First-principles data

1. elemental silicon-I, interstitial lithium atom adjacent to substitutional aluminum, charge 0: DFT (r2SCAN) (remark: such values missed their lab check; one k-point can split like atoms by about 0.3 eV; the frozen core may make Si's shifts 10 to 20% too large) Si 2p binding-energy shift from the defect-free crystal in the initial-state approximation (average of 3 atoms 2.3 Å from the defect center) -0.37 eV, Si 2p binding-energy shift from the defect-free crystal in the initial-state approximation (average of 3 atoms 3.1 Å from the defect center) 0.17 eV, initial-state ΔE$_{B}$(Si 2p), defective minus perfect crystal, for a single atom 3.6 Å from the defect centre (lower signed value of 2 site types there) -0.53 eV, initial-state Si 2p core-level binding energy shift relative to the pristine crystal, averaged over 3 atoms at 3.6 Å from the defect center (higher value of 2 inequivalent site types at that distance) 0.18 eV, initial-state Si 2p core-level shift ΔE$_{B}$ with respect to the perfect crystal for the atom at 4.0 Å from the defect centre -0.05 eV, Si 2p binding-energy shift from the defect-free crystal in the initial-state approximation (average of 3 atoms 4.8 Å from the defect center) -0.09 eV
2. gas-phase reaction CH3CH2SH + Si(O)(OSiH3)2 → Si(OH)(OSiH3)2(SCH2CH3), second reactant: a molecular model of a silanone, which is an Si=O; surface modeled: silica: CCSD(T)//ωB97X-D3(BJ) (remark: not checked against measurements) Δ$_{r}$H(298 K) -243.4 kJ mol⁻¹
3. F on O's site in amorphous InGaZnO4 (cooled at 3 K/ps), at an O site originally bonded to Zn at 1.96 Å, Ga at 2.02 Å, In at 2.19 Å, In at 2.26 Å: hybrid DFT (HSE06) (remark: a learned potential made the glass; not checked against measurements; one site in one model; in a larger cell the conduction band may take its electrons) (+1/-1) CTL below the CBM -0.58 eV
4. gas-phase dissociative electron attachment e⁻ + GaMe2(OiPr) → GaMe2 + OiPr⁻: CCSD(T)//ωB97X-D3(BJ) (remark: not checked against measurements) thermochemical threshold E$_{th}$(0 K) 2.49 eV
5. single W atom adsorbed on Ru(10$\bar{1}$0): r²SCAN+rVV10 (remark: this method missed its lab check on barriers; the slab's magnetism may be an artefact) activation energy for adatom hopping along the easiest direction 0.517 eV, hopping diffusion barrier E$_{hop}$ along the next-easiest direction after the easiest 1.472 eV, E$_{a}$ (exchange mechanism, adatom with surface atom) 1.553 eV
6. gas-phase dissociative ionization e⁻ + RhCp(CO)(PF3) → RhCp(CO)⁺ + PF3 + 2 e⁻: ωB97M-V//ωB97X-D3(BJ) (remark: not checked against measurements) thermochemical threshold E$_{th}$(0 K) 9.02 eV
7. CCHCHCO adsorbed on Rh(111) precovered with 6.0 O per nm², 1.01 nm² cell: rev-vdW-DF2 (remark: this method missed its lab check on clean surfaces; the layer rearranges into a higher form than its reference, and a lower one may exist) formation energy E$_{f}$ with respect to gaseous CH$_{4}$, H$_{2}$O and H$_{2}$ 5.13 eV, ΔE$_{ads}$ relative to the clean surface (positive = weaker adsorption) 0.94 eV
8. gaseous GeH3Ph: PBE0-D3(BJ) molecular dipole moment 0.75 D, HOMO eigenvalue -7.36 eV, computed HOMO-LUMO separation 6.75 eV, zero-point vibrational energy 299.0 kJ mol⁻¹, standard molar entropy at 298 K 361 J/(mol K), harmonic wavenumber of the strongest infrared band 2140 cm^-1
9. densified amorphous SiO2, one CO molecule: PBE0-D3(BJ) on r²SCAN+rVV10 geometries (remark: not checked against measurements; the glass is a bond-switching model) solution energy at the most stable site (relative to the free gas, negative if bound, median of 5 cells) -0.04 eV
10. indium(III) antimonide (F$\bar{4}$3m, #216), Zn_In at the (111) intrinsic stacking fault, charge -1, relative to its site in the bulk on the polar fault's lower-energy side: HSE06 on r²SCAN geometries (VASP) (remark: not checked against measurements; uncertain by about 0.005 eV from the potential step across the fault) segregation energy in a hexagonally stacked layer 0.5 Å from the fault centre towards the cation face 0.031 eV, site energy at 3.3 Å from the fault center toward the anion face (hexagonal stacking) 0.013 eV, E$_{seg}$ (cubic stacking, 4.3 Å from the fault midplane toward the cation face) 0.014 eV
11. Ta(NtBu)(NEt2)3 adsorbed on fluorinated wurtzite ZnO(10-10), with 11.9 F per nm², coverage 0.50 per nm², intact: HSE06-D3//r²SCAN+rVV10 (remark: not checked against measurements; the surface is metastable, as it has a lower form; a bond of the surface opens) adsorption energy E$_{ads}$ (negative = exothermic) -2.22 eV
12. gas-phase reaction AlMe2(OtBu) → AlMe(OtBu) + Me: ωB97M-V//PBE0-D3(BJ) (remark: not checked against measurements) enthalpy of bond dissociation at 298 K 357.2 kJ mol⁻¹, Δ$_{r}$G (298 K, 1 bar) 311 kJ mol⁻¹, Δ$_{r}$G (500 K, 1 bar) 279 kJ mol⁻¹, Δ$_{r}$G (700 K, 1 bar) 247 kJ mol⁻¹
13. gas-phase oxygen atom transfer (OAT) reaction of MoO$_{2}$I$_{2}$ with CO forming MoOI$_{2}$ and CO$_{2}$: transition-state theory with Eckart tunneling on CCSD(T)//ωB97X-D3(BJ) (remark: the same calculation in ωB97M-V missed its lab check on rates; needs a change of spin, so may be far slower; its basis overbinds saddles with such heavy atoms, so the barrier is probably too low) log10 of the high-pressure rate constant k$_{∞}$ (cm³ molecule⁻¹ s⁻¹) on the singlet potential energy surface at T = 100 °C -32.3, log10 of the high-pressure rate constant k$_{∞}$ (cm³ molecule⁻¹ s⁻¹) on the singlet potential energy surface at T = 200 °C -28.4, log10 of the high-pressure rate constant k$_{∞}$ (cm³ molecule⁻¹ s⁻¹) on the singlet potential energy surface at T = 300 °C -25.8, log10 of the high-pressure rate constant k$_{∞}$ (cm³ molecule⁻¹ s⁻¹) on the singlet potential energy surface at T = 400 °C -24.0
14. amorphous Si$_{3}$N$_{4}$ with surface densities of 4.3 NH$_{2}$ and 4.3 NH per nm², RuO4 adsorbed on a full inhibitor layer of CF3COOH (bound by CF3COOH + NH2* → C2O2F3* + NH3; 3.4 per nm²), 1.16 nm² cell: r²SCAN+rVV10 (remark: not checked against measurements; one patch of a glass that a learned potential made; the slab has a lower form) molecular ΔE$_{ads}$ (negative for binding) -0.61 eV
15. amorphous Al2O3 with 7.2 OH per nm², reaction MoCl5 → MoCl4* + Cl* at a full inhibitor layer of trichloro(propyl)silane (bound by Si(nPr)Cl3 + H* → SiC3H7Cl2* + HCl; 2.7 per nm²), 1.11 nm² cell: HSE06-D3(BJ)//r²SCAN+rVV10 (remark: not checked against measurements; in the adsorbed product the ligand only bridges to the surface; one patch of a glass that a learned potential made; the slab has a lower form) energy change of reaction from isolated reactants to adsorbed products 0.20 eV
16. the gas-phase dissociative ionization e⁻ + Al(iPr)2 → Al(iPr) + iPr⁺ + 2 e⁻: B2GP-PLYP-D3(BJ)//ωB97X-D3(BJ) (remark: not checked against measurements) thermochemical threshold E$_{th}$(0 K) 8.77 eV
17. amorphous 1:1:2 indium-gallium-zinc oxide, Ga atom (neighbours O at 1.83, 1.83 and 1.85 Å; nearest metal Zn at 2.88 Å; 1.82 Å from the defect) with the most spin in its sphere at an O vacancy (charge +1; the missing O was bonded to 1 In and 2 Ga; nearest metals Ga at 1.8 Å, Ga at 1.8 Å, In at 2.3 Å, Zn at 3.1 Å and Ga at 3.4 Å): DFT (r2SCAN) (remark: not checked against measurements; a learned potential made the glass; this method's Ga and In couplings were 30 to 70% too small in two measured radicals; the isotropic part lacks core polarization; this form is never the stable one in HSE06) a$_{iso}$ for ⁶⁹Ga 873 MHz, smallest-magnitude ⁶⁹Ga A-tensor principal value 823 MHz, principal value of A(⁶⁹Ga) with the second-largest magnitude 827 MHz, principal ⁶⁹Ga hyperfine coupling constant of largest magnitude 969 MHz
18. antiparallel bilayer of boron phosphide on WS2 with its upper layer shifted 5/12 of the cell's long diagonal from AbA Ac stacking, sites lettered from the bottom, anions in capitals, strained to a common lattice, AbA Ba is at 1/3: r²SCAN+rVV10 (remark: not checked against measurements) energy relative to AbA Ba stacking 0.08 meV per unit cell, perpendicular distance between facing atomic planes of neighbouring layers 3.560 Å, electrostatic potential step Δφ across the slab (vacuum above minus below) 80.9 mV
19. gaseous Ni(dmamp)⁺, triplet, cation of: (1-dimethylamino-2-methyl-2-propoxo)nickel: ωB97X-D3(BJ) zero point energy (ZPE) 5.513 eV
20. the gas-phase dissociative electron attachment e⁻ + WF5(NHMe) → WF4(NHMe)⁻ + F: PBE0-D3(BJ)//ωB97X-D3(BJ) (remark: not checked against measurements) thermochemical threshold E$_{th}$(0 K) 3.01 eV
21. La–Gd co-doped polar o-phase HfO$_{2}$ (Pca2_1) with La on 3.12% and Gd on 3.12% of cation sites, compensated by vacancies on 1.56% of O sites, stress-free, one quasi-random Hf30LaGdO63 cell, lowest unconstrained path found for polarization reversal in 32 formula units: DFT (r2SCAN) (remark: not checked against measurements) ferroelectric switching energy barrier 50.4 meV per formula unit
22. LuTl$_{3}$ (Pm$\bar{3}$m, #221), r2SCAN structure: r²SCAN+SOC + Boltzmann transport with a constant mean free path (remark: the same calculation in r2SCAN missed its lab check) ordinary Hall effect (OHE) coefficient at 295 K (weak field, negative for electrons) -0.121 ×10⁻¹⁰ m³/C
23. bare NiAl(110), F atom (bonded to Mo; F-Mo 1.85 Å) of intact adsorbed MoF6, coverage 1.08 per nm²: r²SCAN ΔSCF on r²SCAN+rVV10 geometries (remark: its lab check passed, but had no case like this; partly dissociated, with a bond stretched by over 18%) fluorine 1s electron binding energy below the Fermi level after calibration against a single experimental peak 683.76 eV
24. substrate-free HfO$_{2}$ film 2 cation layers thick, cut parallel to the (001) plane of the monoclinic P21/c crystal, with 2 H2O taken up on each face per 26 Å² cell: r²SCAN+rVV10 (remark: this method missed its lab check) specific surface energy (mean of both faces, relative to the crystal and free H2O at 0 K) -0.05 J/m2, total-energy change on adsorption per H$_{2}$O added to the pristine slab (negative if stabilizing) -1.885 eV